{"compound": "gaseous MoH(CO)", "system": "name: carbonylhydridomolybdenum", "method": "B2GP-PLYP-D3(BJ)//ωB97X-D3(BJ)", "remark": "the doublet is spin-contaminated, so the true gap may differ much", "sextet-to-doublet electronic energy change [eV]": 0.50}
{"compound": "gaseous CoS2", "system": "name: cobalt disulfide", "method": "r²SCAN-D4//ωB97X-D3(BJ)", "remark": "the doublet is spin-contaminated, so the true gap may differ much; a ground state's spin is unsure", "sextet-to-doublet electronic energy change [eV]": 0.17}
{"compound": "gaseous Mo(iPrCp)", "system": "name: (isopropylcyclopentadienyl)molybdenum", "method": "B2GP-PLYP-D3(BJ)//ωB97X-D3(BJ)", "sextet-to-doublet electronic energy change [eV]": 0.11, "electronic energy difference E(quartet) − E(sextet) [eV]": 0.10}
{"compound": "gaseous Mo(CO)(PF3)⁺", "system": "sextet, cation of: carbonyl(trifluorophosphine)molybdenum", "method": "B2GP-PLYP-D3(BJ)//ωB97X-D3(BJ)", "remark": "the doublet is spin-contaminated, so the true gap may differ much; a ground state's spin is unsure", "sextet-to-doublet electronic energy change [eV]": 0.58}